gallium and tantalum co-doped o-Hf0.5Zr0.5O2 (Pbcn), dopant contents 6.25% Ga and 6.25% Ta of cation sites, stress-free, one quasi-random Hf14Zr14Ga2Ta2O64 cell; r2SCAN+rVV10; effective number of nearest neighbors of Ga: 5.8; mean bond distance of Ga to its bonded neighbours: 2.007 Å; effective number of nearest neighbors of Hf: 5.8; mean bond distance of Hf to its bonded neighbours: 2.077 Å; effective number of nearest neighbors of Zr: 5.8; mean bond distance of Zr to its bonded neighbours: 2.094 Å
hafnium orthosilicate (HfSiO4) (I4_1/amd, #141), Nb atom occupying a Hf lattice site (Nb_Hf); r2SCAN with HSE06 band edges (remark: less sure for a partly filled d or f shell; the host's gap may be too narrow; this method missed its lab check); donor level (+1/0) above Ev: 3.97 eV; donor ionization energy (+1/0): 3.27 eV; acceptor ionization energy (0/-1): 5.50 eV; acceptor level (0/-1) below Ec: 1.75 eV
the reaction SiH* → H* + Si* on Mo(110); r2SCAN+rVV10//rev-vdW-DF2 (remark: the same calculation in rev-vdW-DF2 missed its lab check); activation energy from the adsorbed reactant: 0.41 eV
interstitial H atom near the interface of a SiO2 layer on Si(001), 7.1 Å into the Si from interface 1, bonded to 2 Si at charge +1, bonded to 1 Si at charge -1; HISS (remark: one site in one model; its depth differs with its charge; the same calculation in HSE06 missed its lab check); effective electron correlation energy, U_eff, of the defect in charge state 0: -0.24 eV
gas-phase ligand-exchange reaction Al(CH3)2Cl + Si2H6 → AlH(CH3)2 + SiH3SiH2Cl; CCSD(T)//ωB97X-D3(BJ) (remark: not checked against measurements); ΔrH(298 K): 89.4 kJ/mol
bare W(110) versus amorphous Si3N4 with 4.3 NH2 and 4.3 NH per nm², initial uptake of Mo(CO)6 after the inhibitor 2,2,6,6-tetramethyl-3,5-heptanedione (enol) (100 Pa; a full layer wherever it stays), precursor at 10 Pa; transition-state theory on r2SCAN+rVV10 (no better than guessing on published processes) (remark: this method missed its lab check on sticking probabilities; first steps on ideal surfaces, not a film's selectivity; one patch of a glass that a learned potential made; the slab has a lower form; this approach missed its lab check on selectivity; uptake on W(110) is rough); log10 of the relative uptake rate on W(110) versus Si3N4 at 150 °C: -1.0; log10 of the relative uptake rate on W(110) versus Si3N4 at 250 °C: -1.2; log10 of the relative uptake rate on W(110) versus Si3N4 at 350 °C: -1.3
PtAl2 (Fm-3m), (310) surface; optB88-vdW//rev-vdW-DF2 (remark: not checked against measurements); E_surf: 1.7 J/m²
Ba-doped m-ZrO2 (P21/c), 3.12 cat% Ba, with 1.56% compensating O vacancies, clamped to the polar phase's (001) plane at -1% biaxial strain, in its own lowest orientation, one quasi-random Zr31BaO63 cell; r2SCAN+rVV10; cell volume per cation: 34.61 Å³; average in-plane normal stress, (σ1 + σ2)/2, tension positive: -4.8 GPa
pair of neutral P and Au atoms in vacuum, lowest electronic state found, head-on collision, by centre-of-mass energy; scalar-relativistic LDA (remark: not checked against measurements); minimum approach distance at an energy of 1000 eV: 0.587 Å; minimum approach distance at an energy of 3000 eV: 0.4121 Å
4H-SiC (P63mc) doped with boron to 1.0×10²¹ cm⁻³ (2.08% of the silicon sites), periodic array of neutral dopants, site beside 4 C (hexagonal), at the undoped r2SCAN lattice, site symmetry 3m, no spin-orbit coupling; r²SCAN (remark: not checked against measurements; another form is close in energy, and other methods may prefer it); depth of EF below the valence-band edge for rigid undoped-host bands with the same hole count: 0.163 eV; Fermi-level DOS of the undoped crystal in the rigid-band approximation (RBA) at the same hole density p: 9.3e+21 per eV per cm³
pair of neutral Be and Cr atoms in vacuum, lowest electronic state found, spin-unrestricted; scalar-relativistic CCSD(T) (remark: unlike r2SCAN's); excess of α over β electrons at an interatomic distance of 1.6 Å: 6
a-TiO2 with a surface OH coverage of 4.1 per nm², reaction O-H* + Hf(NMe2)4 → O-Hf(NMe2)3* + HNMe2 (Hf(NMe2)4 = tetrakis(dimethylamido)hafnium) at a full inhibitor layer of pyridine (bound by pyridine + H* → C5H6N*; 1.4 per nm²), 1.46 nm² cell, gas at 10 Pa; transition-state theory on r2SCAN+rVV10 (remark: not checked against measurements; from a constrained structure, not a true saddle; includes a rearrangement of the surface; one patch of a glass that a learned potential made; the reference layer relaxed to a lower form; with estimated vibrations); log₁₀ of the net reaction rate per surface site (s⁻¹) at 150 °C, side reactions ignored: 4.1; log₁₀ of the net reaction rate per surface site (s⁻¹) at 250 °C, side reactions ignored: 4.1; log₁₀ of the net reaction rate per surface site (s⁻¹) at 350 °C, side reactions ignored: 3.8
bare Ru(0001), reaction HfCl4 → HfCl3* + Cl* at a full inhibitor layer of isopropanol (bound by iPrOH → C3H7O* + ½ H2; 3.8 per nm²), 1.57 nm² cell, gas at 10 Pa; transition-state theory on optB88-vdW//r2SCAN+rVV10 (remark: not checked against measurements; from a constrained structure, not a true saddle; the inhibitors move aside, over an unknown barrier; the top may be a constrained point on the way into the layer; with estimated vibrations); Arrhenius activation energy referenced to the adsorbed state at 250 °C: 0.42 eV; log10 of the rate constant from the adsorbed state in s⁻¹ at 250 °C: 8.9; log10 of the back-reaction rate constant in s⁻¹ at 250 °C: 0.5; log10 of the reactive sticking probability at 250 °C: -4.3
the reaction RhCl(CO)2* + O* → RhCl(CO)* + CO2* on Rh(111) precovered with 9.9 O per nm², 1.01 nm² cell; optB88-vdW//rev-vdW-DF2 (remark: the same calculation in rev-vdW-DF2 missed its lab check on clean surfaces' barriers; the layer rearranges into a higher form than its reference, and a lower one may exist; the search may have missed a lower arrangement of the layer; the barrier may be too low, as DFT didn't follow the whole path; DFT didn't follow the whole path); energy barrier measured from the isolated adsorbed reactants: 1.13 eV
one Sb adatom on free-standing monolayer 1T-PtSe2 with one Pt vacancy; rev-vdW-DF2 on r2SCAN+rVV10 geometries (remark: the same calculation in r2SCAN+rVV10 missed its lab check; the highest hop lies on one face, not in the crossing); relative energy of the permeation transition state (reference: isolated atom): -1.26 eV; ΔETS for passing through the sheet (ref. adatom on pristine sheet): 0.00 eV
wurtzite AlN with Ga on 8.33% of the cation sites and Lu on 8.33% of the cation sites, stress-free, one quasi-random Al40Ga4Lu4N48 cell; LDA (remark: the same calculation in r2SCAN+rVV10 missed its lab check); electromechanical coupling coefficient k_t²: 8.5 %
unsupported 4-cation-layer (101) slab cleaved from ferroelectric o-HfO2 (Pca21), polar axis c, 1×2 cell, with 1 × (O²⁻ added on the positive face and O²⁻ taken off on the negative face) per 73 Å² cell; HSE06 on r2SCAN+rVV10 geometries (remark: not checked against measurements; it may have no barrier to the lower form; only metastable; the k-mesh can miss a band edge); χ (bulk CBM, P⁺ surface): 1.67 eV; electron affinity E_vac − EC (bulk EC, surface with negative bound polarization charge): 1.70 eV
Si replacing Al at the 180° (11-20) DW in wurtzite-phase AlN, the armchair inversion boundary, charge +1, one defect per 107 Å² of wall, wall moving held flat; LDA on r2SCAN+rVV10 geometries (remark: not checked against measurements); barrier to domain-wall motion in the defect-free reference, same wall area: 1.946 eV
In-Ga-Zn oxide (amorphous, 1:4:1 metal atomic ratio), Zn atom (bonded to 4 O; to 5 O without the defect; 3.74 Å from the defect) at interstitial H (charge -1; as a hydroxyl; nearest metals Ga at 2.4 Å, Ga at 2.4 Å, Ga at 2.5 Å, In at 2.7 Å and In at 2.9 Å); r²SCAN (remark: such values missed their lab check; a learned potential made the glass; metals trap two of the electrons, and in HSE06 such forms are almost never as stable as charge +1; includes a lasting rearrangement of the glass); ⁶⁷Zn NMR quadrupolar coupling parameter C_Q: 16.2 MHz; electric field gradient asymmetry parameter: 0.30
atomic F adsorbed on α-cristobalite SiO2(101) with 2.4 OSiMe3 and 2.4 OH per nm², coverage 0.61 per nm²; r2SCAN+rVV10 (remark: distant slab atoms move, so it may depend on the cell's size; one of several forms of this termination; at best metastable, as a reacted form is lower in r2SCAN+rVV10); surface preparation energy (distortion to the adsorption geometry): 3.49 eV; ΔE_int of the deformed adsorbate and slab: -4.82 eV; nonlocal vdW term of the adsorption energy: -0.10 eV; change in zero-point energy upon adsorption: 0.07 eV; largest harmonic wavenumber of the adsorbed species: 676 cm⁻¹
Ti (P63/mmc), (01-14) surface, unreconstructed, vicinal to (0001); r2SCAN+rVV10 on rescaled PBEsol geometries (remark: not checked against measurements); work function Φ: 3.8 eV; vs experimental value: Ti (phase not stated): work function = 4.53 eV (thermionic)
HfZrO4 (P-1), As on O's site, an ordered alloy, on the 2i site with 1 Hf + 2 Zr + 1 O neighbours at a mean 2.20 Å; DD-RSH-CAM (remark: an unsure finite-size correction; this method missed its lab check); transition level (+5/+3) above Ev: 2.68 eV; transition level (+5/+3) below Ec: 3.84 eV
a-Si3N4 with 4.3 NH2 sites and 4.3 NH sites per nm² of surface, C atom (in C7H6O; bonded to H and 2 C; one of 5 alike) of reacted benzaldehyde (inserted into a surface Si-N bond), coverage 0.86 per nm²; PBEsol ΔSCF on r2SCAN+rVV10 geometries (remark: not checked against measurements; one small patch, and a learned potential made the glass; the surface is metastable, as it has a lower form; other products may be lower); core-level C 1s binding-energy shift (relative to C bonded to H and 2 C in gaseous benzaldehyde, 1.38 and 1.39 Å from its heavy neighbours): -1.24 eV
HfN (Fm-3m), Ru on Hf's site; PBEsol on r2SCAN geometries (remark: not checked against measurements); heat of solution of ruthenium (references: bulk Ru and bulk Hf): 4.74 eV
molybdenum phosphide (MoP) (P-6m2, #187), free-standing (0001) slab, 1.75 nm thick,, 11 atomic layers, both faces Mo-terminated, with 5.5 O atoms/nm² adsorbed in an ordered layer on the top face, 300 K, current along [11-20]; PBEsol + non-self-consistent spin-orbit coupling on rescaled r2SCAN geometries (remark: not checked against measurements); conductance per unit width in the ballistic limit: 11.8 G₀/nm; specific ballistic conductance Gb/A: 0.526 ×10¹⁵ S/m²; ballistic conductance per area normalized to the bulk value: 0.839; ratio of electrical conductivity to that of the bulk for a common constant relaxation time: 0.515; ballistic conductance relative to the clean film along the same crystal direction: 0.858
indium(III) antimonide (InSb), Ti atom occupying an In lattice site (Ti_In); HSE06 (remark: this method missed its lab check); single stable charge state of the dopant: 0.00 e
gaseous Sc(OMe)⁺, doublet, cation of: methoxoscandium; ωB97X-D3(BJ); Sc–O interatomic distance: 1.800 Å
orthorhombic (oIII, Pca2_1) HfO2 with 3.12% of its oxygen sites left vacant without charge compensation, (111) film at 0% biaxial strain, Hf32O62 cell; r2SCAN+rVV10; effective number of nearest neighbors of Hf: 6.6; mean bond distance of Hf to its bonded neighbours: 2.128 Å; effective number of nearest neighbors of O: 3.4; mean bond distance of O to its bonded neighbours: 2.127 Å
LaCl3 (bulk) (P63/m), etch reaction LaCl3(s) + pyridine(g) → LaCl3(py)(g) (py = pyridine); ωB97M-V//r2SCAN+rVV10 (remark: only r2SCAN+rVV10 has a lab check's verdict); overall reaction energy per atom removed: 2.37 eV
bare Cu(111) versus methylated amorphous SiO2 (a model of SiOCH), with 2.8 Si-CH3 and 1.4 OH per nm², initial uptake of (ethylcyclopentadienyl)(pyrrolyl)ruthenium with no inhibitor, precursor at 10 Pa; transition-state theory on r2SCAN+rVV10 (no better than guessing on published processes) (remark: this method missed its lab check on sticking probabilities; first steps on ideal surfaces, not a film's selectivity; one patch of a glass that a learned potential made; the limits are for a further step that takes 1 s or no time; the slab may have a lower form; this approach missed its lab check on selectivity; uptake on Cu(111) may be too high); lower bound on the base-10 logarithm of the uptake rate on Cu(111) relative to SiOCH at 250 °C: 8.4; upper bound on log10 of the uptake-rate ratio, Cu(111) to SiOCH, at 250 °C: 11.4
magnesia (MgO), P atom occupying an O lattice site (P_O), charge 0, spin 1/2, about D3d symmetry, nucleus: P with 6 Mg at 2.31 Å, part of the defect and with the most spin; r2SCAN on HSE06 geometries; local spin population from Voronoi analysis: 0.583 electrons
L12 ScIr3 (Pm-3m), averaged over orientations, single crystal with fully diffuse surfaces; PBEsol + a Boltzmann size-effect model (remark: not checked against measurements; its bulk resistivity comes from a calculation that missed its lab check); film resistivity ρ at t = 5 nm, T = 295 K: 24.9 μΩ cm; film resistivity ρ at t = 10 nm, T = 295 K: 21.5 μΩ cm; film resistivity ρ at t = 20 nm, T = 295 K: 19.9 μΩ cm; film resistivity ρ at t = 50 nm, T = 295 K: 19.0 μΩ cm